First-principles data

We ran r²SCAN+rVV10 on Bi₆Mg₂Ca [R3̄m, No. 166] (ISPIN = 1) and found that its shear modulus G is 21.6 GPa and its elastic modulus is 55.4 GPa. When In2Pb2As [P-4m2] is calculated with r²SCAN+rVV10, the volume is 31.7 Å³ per atom. We ran LDA on PbTl [P6₃/mmc, No. 194] and found that its shear modulus G is 8 GPa and its elastic modulus is 23 GPa. We ran a model fitted to full electron-phonon transport (PBEsol, on bands fitted to HSE06's, with spin-orbit coupling) on Al₂Ga₂InSb₅ [C2, No. 5] (carriers: holes) and found that its maximum p-type power factor (direction-averaged, from a model fitted to full matrix elements) is 31 μW/(cm K²). We ran r2SCAN on the (331) surface of ThPd₆O₈ [Fm3̄m, No. 225] (remark: may be polar) and found that its E_surf is 1.23 J/m². When Bi₆Nd₁₄O₁₅ [Amm2, No. 38] is calculated with r²SCAN+rVV10, the volume is 21.8 Å³ per atom. When Ti₅Mn₆Ge₇O₃₀ [P1̄, No. 2] is calculated with derived from displacements and Berry phases for the dielectric response (r²SCAN+U), the wavenumber of the lowest infrared-active vibration is 48 cm⁻¹. When Be₅LiNOF₁₂ [P1, No. 1] is calculated with a learned potential, on a structure that the potential relaxed and DFT didn't, the volume of the MLFF-optimized structure without DFT optimization is 11.60 Å³ per atom, the MLIP formation energy (MLIP-relaxed structure, no DFT relaxation) is -3.063 eV/atom and the machine-learned force field energy above the hull of competing phases (MLFF-optimised geometry, not optimised by DFT) is 0.0 meV per atom. When Heusler InPd₂Er is calculated with r²SCAN+rVV10, the shear modulus G is 41 GPa and the elastic modulus is 111 GPa. We ran Boltzmann equation in r²SCAN+rVV10 on CdMg₃Po₄ [Pmn2₁, No. 31] and found that its wave-like tunneling fraction of the lattice thermal conductivity at room temperature from the Boltzmann transport equation with r2SCAN is 4.50 %, its lattice thermal conductivity anisotropy ratio κ_max/κ_min at room temperature (BTE, r2SCAN) is 1.32, its lattice thermal conductivity along the least conductive direction at room temperature (BTE, r2SCAN) is 1.80 W/(m K), its mode-averaged phonon linewidth normalized by frequency at room temperature in r2SCAN with van der Waals corrections is 2.2 % and its average κ_L at room temperature (BTE, r2SCAN) is 2.06 W/(m K). When the (011̄2) surface of BiGa₄Sb₃ [R3m, No. 160] is calculated with r2SCAN, the E_surf is 0.57 J/m². We ran r2SCAN on BeP2 [P21/c] and found that its ρ is 2.41 g/cm^3 and its cohesive energy per atom is 3.88 eV/atom. In the lab, BeP2 (phase not stated) shows a density of 2.49 g/cm³. When the (103) surface of Cu₄SrAs₃ [P4/mmm, No. 123] is calculated with r2SCAN, the E_surf is 0.62 J/m². When Pb₃Ge₁₀Te₁₀S₃ [R3, No. 146] (temperature: 300) is calculated with r²SCAN+rVV10, the κ_L,c(300 K) from DFT (r2SCAN) + phonon BTE is 0.59 W/(m K). We ran HSE06 on Bi₂Sr₂O₇ [Imma, No. 74] and found that its calculated smallest valence-to-conduction band separation at the same k-point is 1.80 eV. When Ni₄Co [I4/m, No. 87] is calculated with r2SCAN, the shear modulus G is 100 GPa and the elastic modulus is 261 GPa.